We ran DFT (LDA) on AbbA CbbC stacking of GaSe-type Ga2SSe (Se-Ga-Ga-S from the bottom) on GaSe-type Ga2SSe (S-Ga-Ga-Se from the bottom) (stacking listed bottom to top, anions in uppercase) (remark: not checked against measurements) and found that its energy difference from the AbbA BaaB stacking is 6.55 meV per unit cell, its distance from the top atomic plane of the lower layer to the bottom atomic plane of the upper layer is 3.144 angstrom, its rigid-layer shear (C) mode frequency is 13.7 cm^-1 and its rigid-layer compressional mode frequency is 25.0 cm^-1.
When a bilayer of GaSe-type Ga2SeTe (Se-Ga-Ga-Te from the bottom) on GaSe-type Ga2SeTe (Te-Ga-Ga-Se from the bottom) with its upper layer shifted 7/12 of the cell's long diagonal from AbbA AccA stacking (sites lettered from the bottom, anions in capitals, AbbA BaaB is at 1/3) is calculated with r2SCAN+rVV10 (remark: not checked against measurements), the energy difference from the AbbA BaaB stacking is 6.78 meV per unit cell and the distance from the top atomic plane of the lower layer to the bottom atomic plane of the upper layer is 3.280 angstrom.
We ran r2SCAN+rVV10 on a bilayer of GaSe-type GaInSe2 (Se-Ga-In-Se from the bottom) on GaSe-type GaInSe2 (Se-In-Ga-Se from the bottom) with its upper layer shifted 1/6 of the cell's long diagonal from AbbA AccA stacking (sites lettered from the bottom, anions in capitals, AbbA BaaB is at 1/3) (remark: not checked against measurements) and found that its energy difference from the AbbA BaaB stacking is 48.40 meV per unit cell and its distance from the top atomic plane of the lower layer to the bottom atomic plane of the upper layer is 3.649 angstrom.
When a bilayer of GaSe-type GaInTe2 (Te-In-Ga-Te from the bottom) on GaSe-type GaInTe2 (Te-Ga-In-Te from the bottom) in AbbA CbbC stacking (stacking listed bottom to top, anions in uppercase) is calculated with HSE06-D3(BJ) on r2SCAN+rVV10 geometries (remark: not checked against measurements; sensitive to the layer spacing, which this method didn't relax), the energy difference from the AbbA BaaB stacking is -4.49 meV per unit cell.